According to r2SCAN, Pt4Ge3 (I-43d) has a net spin moment of 0.00 μB/atom. At the r²SCAN+rVV10 level, tetragonal Cd14GeSe16 (I-42m) shows a net spin moment of 0.00 μB/atom. According to r2SCAN, orthorhombic Ga13Tb4 (Cmmm) (remark: 4f moments left out) has a net spin moment of 0.00 μB/atom. At the HSEsol level, monoclinic Zn15Mg16KTe31Br (Cm) shows a net spin moment of 0.00 μB/atom. According to r2SCAN, cubic Ti3MgN (Pm-3m) has a net spin moment of 0.00 μB/atom. According to r²SCAN+U, monoclinic Ti11NiO24 (C2/m) has a net spin moment of 0.00 μB/atom. According to r2SCAN, Pa3C2As (P63/mmc) has a net spin moment of 0.00 μB/atom. According to PBEsol, tetragonal Sn2In5Au4Y (P-42m) has a net spin moment of 0.00 μB/atom. At the r²SCAN+rVV10 level, orthorhombic SnCaO3 (Pnma) shows a net spin moment of 0.00 μB/atom. According to r²SCAN+U, Rb2CoTe3O12 (P-1) has a net spin moment of 0.00 μB/atom. At the r2SCAN level, Cu3Ti3O8 (R-3m) (remark: the magnetic order is undecided) shows a net spin moment of 0.07 μB/atom. According to r²SCAN+rVV10, hexagonal Y2RbTe3 (P6_3/mmc) (remark: the magnetic order is undecided) has a net spin moment of 0.06 μB/atom.